We ran r²SCAN + Boltzmann transport on D513 Cu2Al3(11-20) with one adsorbed O atom per cell (surface cell area 142 Å²) (remark: this method missed its lab check on pure metals; a wider cell would probably scatter more) and found that its diffuse scattering fraction 1 - p (0 for specular scattering) is 0.456, its (ρ_film − ρ0)·t/2 for a thick film with two identical surfaces, averaged over current directions is 12.95 μΩ cm nm, its resistivity increase due to surface scattering times film thickness, per surface, for thick films carrying current along [0001] is 17.13 μΩ cm nm, its resistivity increase due to surface scattering times film thickness, per surface, for thick films carrying current along [1-100] is 8.73 μΩ cm nm, its defect cross-section for diffuse scattering is 21.3 Å² and its Δ(ρt) relative to the clean surface, per defect per nm² is 6.04 μΩ cm nm.

We ran LAK + Boltzmann transport on Si-terminated C54 TiSi2(010) roughened by 0.5 monolayer of its own atoms on random lattice sites (mean of 2 samples, cut with its top layer 0.72 Å above the next (Ti) layer, 163 Å² surface cell, with a the shortest axis and c the longest) (remark: the same calculation in r2SCAN missed its lab check on pure metals; the bare face reconstructs in this cell) and found that its diffuse scattering fraction 1 - p (0 for specular scattering) is 0.816, its (ρ_film − ρ0)·t/2 for a thick film with two identical surfaces, averaged over current directions is 15.81 μΩ cm nm, its resistivity increase due to surface scattering times film thickness, per surface, for thick films carrying current along [100] is 14.69 μΩ cm nm and its resistivity increase due to surface scattering times film thickness, per surface, for thick films carrying current along [001] is 16.98 μΩ cm nm.

When Cu3Au-type Al3Lu(111) with one adsorbed chlorine atom per surface cell (surface cell area 120 Å²) is calculated with r²SCAN + Boltzmann transport (remark: this method missed its lab check on pure metals), the diffuse scattering fraction 1 - p (0 for specular scattering) is 0.658, the Δρ·d per surface, thick-film limit is 14.45 μΩ cm nm, the defect cross-section for diffuse scattering is 2.1 Å² and the Δ(ρt) relative to the clean surface, per defect per nm² is 0.46 μΩ cm nm.

When Pmmn Cu3Al(100) roughened by 0.5 monolayer of its own atoms on random lattice sites (mean of 2 samples, 92 Å² surface cell, with the a axis shorter than b) is calculated with LAK + Boltzmann transport (remark: the same calculation in r2SCAN missed its lab check on pure metals), the diffuse scattering fraction 1 - p (0 for specular scattering) is 0.685, the (ρ_film − ρ0)·t/2 for a thick film with two identical surfaces, averaged over current directions is 12.09 μΩ cm nm, the resistivity increase due to surface scattering times film thickness, per surface, for thick films carrying current along [001] is 11.43 μΩ cm nm and the resistivity increase due to surface scattering times film thickness, per surface, for thick films carrying current along [010] is 12.76 μΩ cm nm.

We ran r²SCAN + Boltzmann transport on pristine Ca-terminated (010) surface of CrB-type CaSi (terminated with the top layer 0.75 Å above the next ((Si)) layer, (1×1) surface cell) (remark: this method missed its lab check on pure metals) and found that its diffuse scattering fraction 1 - p (0 for specular scattering) is 0.023, its (ρ_film − ρ0)·t/2 for a thick film with two identical surfaces, averaged over current directions is 0.73 μΩ cm nm, its resistivity increase due to surface scattering times film thickness, per surface, for thick films carrying current along [001] is 0.97 μΩ cm nm, its resistivity increase due to surface scattering times film thickness, per surface, for thick films carrying current along [100] is 0.48 μΩ cm nm, its complement of the specularity parameter, 1 - p, before structural relaxation (0 for specular scattering) is 0.025 and its surface-scattering contribution to the resistivity–thickness product per surface, thick-film limit, for fully diffuse scattering (p = 0) is 31.55 μΩ cm nm.

We ran r²SCAN + Boltzmann transport on fcc Cu(100) under a thin melt-quenched Cu2O layer (layer of 38 atoms per nm², mean of 2 samples, 102 Å² surface cell) (remark: this method missed its lab check; a learned potential made the layer) and found that its diffuse scattering fraction 1 - p (0 for specular scattering) is 0.765 and its Δρ·d per surface, thick-film limit is 8.73 μΩ cm nm.

When IrAl(110) (CsCl structure) capped with a thin layer of melt-quenched Ru (layer coverage 32 nm⁻², mean over 2 configurations, surface supercell area 101 Å²) is calculated with PBEsol with spin–orbit coupling + Boltzmann transport (remark: the same calculation in r2SCAN missed its lab check on pure metals; a learned potential made the layer; so thin a layer can crystallize, which makes the result depend on the cell; a wider cell would probably scatter more), the diffuse scattering fraction 1 - p (0 for specular scattering) is 0.245, the (ρ_film − ρ0)·t/2 for a thick film with two identical surfaces, averaged over current directions is 10.65 μΩ cm nm, the resistivity increase due to surface scattering times film thickness, per surface, for thick films carrying current along [001] is 3.98 μΩ cm nm and the resistivity increase due to surface scattering times film thickness, per surface, for thick films carrying current along [1-10] is 17.14 μΩ cm nm.

We ran LAK + Boltzmann transport on bcc Mo(100) with one adsorbed Mo atom per cell (surface cell area 159 Å²) (remark: the same calculation in r2SCAN missed its lab check; the bare face reconstructs in this cell) and found that its diffuse scattering fraction 1 - p (0 for specular scattering) is 0.732, its Δρ·d per surface, thick-film limit is 9.84 μΩ cm nm, its defect cross-section for diffuse scattering is 15.6 Å² and its Δ(ρt) relative to the clean surface, per defect per nm² is 2.10 μΩ cm nm.

We ran LAK + Boltzmann transport on Al-terminated θ-CuAl2(100) with one adsorbed C atom per cell (cut with its top layer 1.09 Å above the next (Al) layer, 115 Å² surface cell) (remark: the same calculation in r2SCAN missed its lab check on pure metals; the bare face reconstructs in this cell; includes a change of the whole surface's reconstruction) and found that its diffuse scattering fraction 1 - p (0 for specular scattering) is 0.684, its (ρ_film − ρ0)·t/2 for a thick film with two identical surfaces, averaged over current directions is 10.17 μΩ cm nm, its resistivity increase due to surface scattering times film thickness, per surface, for thick films carrying current along [001] is 8.56 μΩ cm nm, its resistivity increase due to surface scattering times film thickness, per surface, for thick films carrying current along [010] is 11.78 μΩ cm nm, its defect cross-section for diffuse scattering is 23.2 Å² and its Δ(ρt) relative to the clean surface, per defect per nm² is 3.46 μΩ cm nm.

When fcc Ir(100) with a F coverage of 7.6 atoms/nm², randomly deposited and annealed (2-sample average, 118 Å² lateral cell) is calculated with PBEsol + Boltzmann transport (remark: the same calculation in r2SCAN missed its lab check), the diffuse scattering fraction 1 - p (0 for specular scattering) is 0.802 and the Δρ·d per surface, thick-film limit is 5.89 μΩ cm nm.

We ran LAK + Boltzmann transport on hcp Ru(10-11) roughened by a half-monolayer strip of its own atoms between two straight steps (cut with its top layer 0.34 Å above the next, steps about 14.6 Å apart, 79 Å² surface cell) (remark: the same calculation in r2SCAN missed its lab check) and found that its diffuse scattering fraction 1 - p (0 for specular scattering) is 0.649, its (ρ_film − ρ0)·t/2 for a thick film with two identical surfaces, averaged over current directions is 5.83 μΩ cm nm, its excess resistivity–thickness product per surface in the thick-film limit, with current along the [1-210] step edges is 4.07 μΩ cm nm and its surface-scattering resistivity × thickness per surface of a thick film, for transport across the steps along [10-1-2] is 7.60 μΩ cm nm.

When Si/Cu(111) (fcc) with one Si adatom per cell (surface cell area 89 Å²) is calculated with PBEsol + Boltzmann transport (remark: the same calculation in r2SCAN missed its lab check), the diffuse scattering fraction 1 - p (0 for specular scattering) is 0.520, the Δρ·d per surface, thick-film limit is 6.01 μΩ cm nm, the defect cross-section for diffuse scattering is 28.3 Å² and the Δ(ρt) relative to the clean surface, per defect per nm² is 3.27 μΩ cm nm.

We ran r²SCAN + Boltzmann transport on tungsten (110) surface (bcc) with one chemisorbed or physisorbed chlorine atom per cell (surface cell area 114 Å²) (remark: this method missed its lab check) and found that its diffuse scattering fraction 1 - p (0 for specular scattering) is 0.181, its (ρ_film − ρ0)·t/2 for a thick film with two identical surfaces, averaged over current directions is 2.63 μΩ cm nm, its resistivity increase due to surface scattering times film thickness, per surface, for thick films carrying current along [001] is 2.79 μΩ cm nm, its resistivity increase due to surface scattering times film thickness, per surface, for thick films carrying current along [1-10] is 2.47 μΩ cm nm, its defect cross-section for diffuse scattering is 16.0 Å² and its Δ(ρt) relative to the clean surface, per defect per nm² is 2.32 μΩ cm nm.

We ran LAK + Boltzmann transport on bcc W(110) under a thin melt-quenched TiN layer (layer of 44 atoms per nm², mean of 2 samples, 114 Å² surface cell) (remark: the same calculation in r2SCAN missed its lab check; a learned potential made the layer; so thin a layer can crystallize, which makes the result depend on the cell) and found that its diffuse scattering fraction 1 - p (0 for specular scattering) is 0.637, its (ρ_film − ρ0)·t/2 for a thick film with two identical surfaces, averaged over current directions is 10.40 μΩ cm nm, its resistivity increase due to surface scattering times film thickness, per surface, for thick films carrying current along [001] is 14.09 μΩ cm nm and its resistivity increase due to surface scattering times film thickness, per surface, for thick films carrying current along [1-10] is 6.70 μΩ cm nm.

We ran r²SCAN + Boltzmann transport on Pnma Rh2Si(010) under a thin melt-quenched SiO2 layer (layer coverage 37 nm⁻², mean over 2 configurations, surface supercell area 80 Å²) (remark: this method missed its lab check on pure metals; a learned potential made the layer; a wider cell would probably scatter more) and found that its diffuse scattering fraction 1 - p (0 for specular scattering) is 0.659, its (ρ_film − ρ0)·t/2 for a thick film with two identical surfaces, averaged over current directions is 15.49 μΩ cm nm, its resistivity increase due to surface scattering times film thickness, per surface, for thick films carrying current along [100] is 20.54 μΩ cm nm and its resistivity increase due to surface scattering times film thickness, per surface, for thick films carrying current along [001] is 10.44 μΩ cm nm.

When Mo/Si-terminated A15 Mo3Si(100) with a flat, clean surface (1×1 surface unit cell) is calculated with PBEsol + Boltzmann transport (remark: the same calculation in r2SCAN missed its lab check on pure metals), the diffuse scattering fraction 1 - p (0 for specular scattering) is 0.126, the (ρ_film − ρ0)·t/2 for a thick film with two identical surfaces, averaged over current directions is 2.50 μΩ cm nm, the excess resistivity–thickness product per surface in the thick-film limit, along the less resistive of two orthogonal in-plane directions is 2.48 μΩ cm nm, the per-surface coefficient of the 1/d term in the resistivity of a thick film of thickness d, along the more resistive of two perpendicular in-plane axes is 2.52 μΩ cm nm, the complement of the specularity parameter, 1 - p, before structural relaxation (0 for specular scattering) is 0.130 and the surface-scattering contribution to the resistivity–thickness product per surface, thick-film limit, for fully diffuse scattering (p = 0) is 19.84 μΩ cm nm.

We ran LAK + Boltzmann transport on L10 TiAl(111) roughened by 0.5 monolayer of its own atoms on random lattice sites (mean of 2 samples, 111 Å² surface cell) (remark: the same calculation in r2SCAN missed its lab check on pure metals; a lower electronic state was found but not used) and found that its diffuse scattering fraction 1 - p (0 for specular scattering) is 0.870, its (ρ_film − ρ0)·t/2 for a thick film with two identical surfaces, averaged over current directions is 15.86 μΩ cm nm, its resistivity increase due to surface scattering times film thickness, per surface, for thick films carrying current along [1-10] is 12.56 μΩ cm nm and its resistivity increase due to surface scattering times film thickness, per surface, for thick films carrying current along [11-2] is 19.15 μΩ cm nm.

When P-3m1 Pt2Al3(01-12) with one adsorbed F atom per cell (surface cell area 151 Å²) is calculated with PBEsol with spin–orbit coupling + Boltzmann transport (remark: the same calculation in r2SCAN missed its lab check on pure metals), the diffuse scattering fraction 1 - p (0 for specular scattering) is 0.574, the (ρ_film − ρ0)·t/2 for a thick film with two identical surfaces, averaged over current directions is 17.12 μΩ cm nm, the resistivity increase due to surface scattering times film thickness, per surface, for thick films carrying current along [2-1-10] is 4.35 μΩ cm nm, the resistivity increase due to surface scattering times film thickness, per surface, for thick films carrying current along [01-1-1] is 30.20 μΩ cm nm, the defect cross-section for diffuse scattering is 4.5 Å² and the Δ(ρt) relative to the clean surface, per defect per nm² is 1.35 μΩ cm nm.

We ran r²SCAN + Boltzmann transport on Si-term. C40-VSi2(10-11), clean flat surface (termination whose top layer sits 0.52 Å above the next (Si/V) layer, primitive surface unit cell) (remark: this method missed its lab check on pure metals) and found that its diffuse scattering fraction 1 - p (0 for specular scattering) is 0.580, its (ρ_film − ρ0)·t/2 for a thick film with two identical surfaces, averaged over current directions is 20.63 μΩ cm nm, its resistivity increase due to surface scattering times film thickness, per surface, for thick films carrying current along [1-210] is 15.95 μΩ cm nm, its resistivity increase due to surface scattering times film thickness, per surface, for thick films carrying current along [10-1-2] is 25.35 μΩ cm nm, its complement of the specularity parameter, 1 - p, before structural relaxation (0 for specular scattering) is 0.566 and its surface-scattering contribution to the resistivity–thickness product per surface, thick-film limit, for fully diffuse scattering (p = 0) is 35.54 μΩ cm nm.

We ran PBEsol + Boltzmann transport on single Cl adsorbate per surface cell on the (110) surface of CsCl-type RuSi (surface cell area 96 Å²) (remark: the same calculation in r2SCAN missed its lab check on pure metals; a wider cell would probably scatter more) and found that its diffuse scattering fraction 1 - p (0 for specular scattering) is 0.304, its (ρ_film − ρ0)·t/2 for a thick film with two identical surfaces, averaged over current directions is 9.43 μΩ cm nm, its resistivity increase due to surface scattering times film thickness, per surface, for thick films carrying current along [001] is 5.03 μΩ cm nm, its resistivity increase due to surface scattering times film thickness, per surface, for thick films carrying current along [1-10] is 13.83 μΩ cm nm, its defect cross-section for diffuse scattering is 4.5 Å² and its Δ(ρt) relative to the clean surface, per defect per nm² is 1.41 μΩ cm nm.

When step-free, uncovered RhAl(110) surface (CsCl prototype) (1×1 surface unit cell) is calculated with PBEsol + Boltzmann transport (remark: the same calculation in r2SCAN missed its lab check on pure metals), the diffuse scattering fraction 1 - p (0 for specular scattering) is 0.107, the (ρ_film − ρ0)·t/2 for a thick film with two identical surfaces, averaged over current directions is 2.95 μΩ cm nm, the resistivity increase due to surface scattering times film thickness, per surface, for thick films carrying current along [001] is 1.84 μΩ cm nm, the resistivity increase due to surface scattering times film thickness, per surface, for thick films carrying current along [1-10] is 4.09 μΩ cm nm, the complement of the specularity parameter, 1 - p, before structural relaxation (0 for specular scattering) is 0.100 and the surface-scattering contribution to the resistivity–thickness product per surface, thick-film limit, for fully diffuse scattering (p = 0) is 27.70 μΩ cm nm.

When single N adsorbate per surface cell on the (010) surface of MnP-type PdSi (surface cell area 137 Å²) is calculated with r²SCAN + Boltzmann transport (remark: this method missed its lab check on pure metals), the diffuse scattering fraction 1 - p (0 for specular scattering) is 0.744, the (ρ_film − ρ0)·t/2 for a thick film with two identical surfaces, averaged over current directions is 17.10 μΩ cm nm, the resistivity increase due to surface scattering times film thickness, per surface, for thick films carrying current along [100] is 14.47 μΩ cm nm, the resistivity increase due to surface scattering times film thickness, per surface, for thick films carrying current along [001] is 19.73 μΩ cm nm, the defect cross-section for diffuse scattering is 40.5 Å² and the Δ(ρt) relative to the clean surface, per defect per nm² is 9.32 μΩ cm nm.

When hcp Ru(0001) under a thin melt-quenched SiO2 layer (layer of 38 atoms per nm², mean of 2 samples, 101 Å² surface cell) is calculated with PBEsol + Boltzmann transport (remark: the same calculation in r2SCAN missed its lab check; a learned potential made the layer), the diffuse scattering fraction 1 - p (0 for specular scattering) is 0.491 and the Δρ·d per surface, thick-film limit is 3.53 μΩ cm nm.

When Al-terminated D023 Al3Zr(110) with a flat, clean surface (primitive surface cell) is calculated with PBEsol + Boltzmann transport (remark: the same calculation in r2SCAN missed its lab check on pure metals), the diffuse scattering fraction 1 - p (0 for specular scattering) is 0.337, the (ρ_film − ρ0)·t/2 for a thick film with two identical surfaces, averaged over current directions is 17.04 μΩ cm nm, the resistivity increase due to surface scattering times film thickness, per surface, for thick films carrying current along [1-10] is 12.65 μΩ cm nm, the resistivity increase due to surface scattering times film thickness, per surface, for thick films carrying current along [001] is 21.51 μΩ cm nm, the complement of the specularity parameter, 1 - p, before structural relaxation (0 for specular scattering) is 0.466 and the surface-scattering contribution to the resistivity–thickness product per surface, thick-film limit, for fully diffuse scattering (p = 0) is 50.63 μΩ cm nm.

When thin melt-and-quench SiO2 overlayer on the (110) surface of Os2Al3-type Ru2Al3 (layer coverage 39 nm⁻², mean over 2 configurations, surface supercell area 155 Å²) is calculated with LAK + Boltzmann transport (remark: the same calculation in r2SCAN missed its lab check on pure metals; a learned potential made the layer), the diffuse scattering fraction 1 - p (0 for specular scattering) is 0.828, the (ρ_film − ρ0)·t/2 for a thick film with two identical surfaces, averaged over current directions is 42.46 μΩ cm nm, the resistivity increase due to surface scattering times film thickness, per surface, for thick films carrying current along [1-10] is 27.12 μΩ cm nm and the resistivity increase due to surface scattering times film thickness, per surface, for thick films carrying current along [001] is 57.81 μΩ cm nm.

We ran PBEsol + Boltzmann transport on atomically smooth, adsorbate-free Si-terminated MoSi2(112) in the C11b structure (terminated with the top layer 0.65 Å above the next ((Mo)) layer, (1×1) surface cell) (remark: the same calculation in r2SCAN missed its lab check on pure metals) and found that its diffuse scattering fraction 1 - p (0 for specular scattering) is 0.762, its (ρ_film − ρ0)·t/2 for a thick film with two identical surfaces, averaged over current directions is 84.54 μΩ cm nm, its resistivity increase due to surface scattering times film thickness, per surface, for thick films carrying current along [11-1] is 148.90 μΩ cm nm, its resistivity increase due to surface scattering times film thickness, per surface, for thick films carrying current along [1-10] is 21.12 μΩ cm nm, its complement of the specularity parameter, 1 - p, before structural relaxation (0 for specular scattering) is 0.790 and its surface-scattering contribution to the resistivity–thickness product per surface, thick-film limit, for fully diffuse scattering (p = 0) is 111.00 μΩ cm nm.

When Si/Al(111) (fcc) with one Si adatom per cell (surface cell area 111 Å²) is calculated with LAK + Boltzmann transport (remark: the same calculation in r2SCAN missed its lab check), the diffuse scattering fraction 1 - p (0 for specular scattering) is 0.629, the Δρ·d per surface, thick-film limit is 6.08 μΩ cm nm, the defect cross-section for diffuse scattering is 16.7 Å² and the Δ(ρt) relative to the clean surface, per defect per nm² is 1.62 μΩ cm nm.

When single Cl adsorbate per surface cell on the (110) surface of CsCl-type ScAl (surface cell area 128 Å²) is calculated with r²SCAN + Boltzmann transport (remark: this method missed its lab check on pure metals; the bare face reconstructs in this cell), the diffuse scattering fraction 1 - p (0 for specular scattering) is 0.145, the (ρ_film − ρ0)·t/2 for a thick film with two identical surfaces, averaged over current directions is 5.45 μΩ cm nm, the resistivity increase due to surface scattering times film thickness, per surface, for thick films carrying current along [001] is 3.95 μΩ cm nm, the resistivity increase due to surface scattering times film thickness, per surface, for thick films carrying current along [1-10] is 6.90 μΩ cm nm, the defect cross-section for diffuse scattering is 13.2 Å² and the Δ(ρt) relative to the clean surface, per defect per nm² is 4.97 μΩ cm nm.

We ran PBEsol + Boltzmann transport on CsCl-type RuAl(110) with one adsorbed C atom per cell (101 Å² surface cell) (remark: the same calculation in r2SCAN missed its lab check on pure metals) and found that its diffuse scattering fraction 1 - p (0 for specular scattering) is 0.573, its (ρ_film − ρ0)·t/2 for a thick film with two identical surfaces, averaged over current directions is 6.23 μΩ cm nm, its resistivity increase due to surface scattering times film thickness, per surface, for thick films carrying current along [001] is 2.29 μΩ cm nm, its resistivity increase due to surface scattering times film thickness, per surface, for thick films carrying current along [1-10] is 10.18 μΩ cm nm, its defect cross-section for diffuse scattering is 15.5 Å² and its Δ(ρt) relative to the clean surface, per defect per nm² is 1.68 μΩ cm nm.

When Pd-terminated Fe2P-type Pd2Si(10-10) with a flat, clean surface (cut with its top layer 0.34 Å above the next (Si) layer, primitive surface cell) is calculated with LAK + Boltzmann transport (remark: the same calculation in r2SCAN missed its lab check on pure metals), the diffuse scattering fraction 1 - p (0 for specular scattering) is 0.384, the (ρ_film − ρ0)·t/2 for a thick film with two identical surfaces, averaged over current directions is 11.64 μΩ cm nm, the resistivity increase due to surface scattering times film thickness, per surface, for thick films carrying current along [0001] is 6.08 μΩ cm nm, the resistivity increase due to surface scattering times film thickness, per surface, for thick films carrying current along [1-210] is 17.12 μΩ cm nm, the complement of the specularity parameter, 1 - p, before structural relaxation (0 for specular scattering) is 0.369 and the surface-scattering contribution to the resistivity–thickness product per surface, thick-film limit, for fully diffuse scattering (p = 0) is 30.28 μΩ cm nm.

We ran LAK + Boltzmann transport on Si-terminated CsCl-type OsSi(100) with a flat, clean surface (primitive surface cell) (remark: the same calculation in r2SCAN missed its lab check on pure metals; may not be converged) and found that its diffuse scattering fraction 1 - p (0 for specular scattering) is 0.733, its Δρ·d per surface, thick-film limit is 19.05 μΩ cm nm, its complement of the specularity parameter, 1 - p, before structural relaxation (0 for specular scattering) is 0.760 and its surface-scattering contribution to the resistivity–thickness product per surface, thick-film limit, for fully diffuse scattering (p = 0) is 26.00 μΩ cm nm.

When fcc Rh(111) with a C coverage of 8.0 atoms/nm², randomly deposited and annealed (2-sample average, 100 Å² lateral cell) is calculated with LAK + Boltzmann transport (remark: the same calculation in r2SCAN missed its lab check), the diffuse scattering fraction 1 - p (0 for specular scattering) is 0.876 and the Δρ·d per surface, thick-film limit is 4.53 μΩ cm nm.